We ran vdW-DF2 on a neutral missing F atom (VF) in YGaF6 [Fm-3m] (32-atom cell, μ_i = μ_i(pure element)) (remark: doubtful: it includes the strain energy of another functional's geometry) and found that its defect formation energy is 5.9 eV.
When a neutral missing Pt atom (VPt) (site 1 of 4) in Pt9ZnIn2 [P4/mmm] (24-atom cell, μ_i = μ_i(pure element)) is calculated with r2SCAN+SOC (remark: doubtful: it includes the strain energy of another functional's geometry), the defect formation energy is 1.7 eV.
When a neutral Al vacancy (site 1 of 2) in Sc4Al3N7 [C2/m] (42-atom cell, from the pure elements) is calculated with MACE-MPA-0 (machine-learned potential), the defect formation energy is 5.7 eV.
We ran r²SCAN on a neutral missing S atom (VS) (site 3 of 5) in Sn2Pt2S7Te [Cm] (24-atom cell, μ_i = μ_i(pure element)) and found that its defect formation energy is 1.8 eV.
We ran HSE06 on a neutral H interstitial in IrSn4 [C2/m] (30-atom cell, Ir-rich) (remark: doubtful: it includes the strain energy of another functional's geometry) and found that its defect formation energy is 0.6 eV.
When neutral Ag on the Au site (AgAu) in CaYAuAg [F-43m] (32-atom cell, μ_i = μ_i(pure element)) is calculated with r²SCAN, the defect formation energy is 1.2 eV.
When neutral vanadium on the W site in ZrV4W [F-43m] (24-atom cell, μ_i = μ_i(pure element)) is calculated with revTPSS (remark: doubtful: it includes the strain energy of another functional's geometry), the defect formation energy is 0.7 eV.
When a neutral missing Ag atom (VAg) in La2ScAg [P4mm] (32-atom cell, μ_i = μ_i(pure element)) is calculated with r²SCAN, the defect formation energy is 1.2 eV.